Simulation summary

DFT-HSE06 run on CaThO3 [R3c] finished: computed band-gap energy = 5.45 eV
r2SCAN+U run on Ni6V2O11 [R-3] finished: computed band-gap energy = 3.07 eV
DFT-r2SCAN run on Tl4Cd3F12 [R-3m] finished: ΔE_f = -2.19 eV per atom
DFT-PBE run on TiTaSb [I4/mmm] finished: compression modulus = 126 GPa
DFT-r2SCAN run on KNaPtAs2 [Cmcm] finished: ΔE_f = -0.61 eV per atom
r2SCAN+rVV10 run on rhombohedral calcium monouranate finished: volume = 12.6 Å³ per atom
DFT-r2SCAN run on CuS2 [R-3m] finished: ΔE_f = -0.15 eV per atom
DFT-r2SCAN run on K2SrWO5 [C2] finished: volume = 18.0 Å³ per atom
DFT-r2SCAN run on NbGaAl6 [P4/mmm] finished: ΔE_f = -0.11 eV per atom
DFT-HSE06 run on MgBe2H6 [C2/m] finished: computed lowest direct bandgap = 3.41 eV, mass density = 1.08 g/cc, energy relative to competing phases = 55 meV atom⁻¹
r2SCAN+rVV10 run on KCu2(SO4)2(OH)·H2O [Cm] finished: ΔE_f = -1.39 eV per atom
DFT-PBE run on Gd3Si5B [P-62m] finished: volume = 18.0 Å³ per atom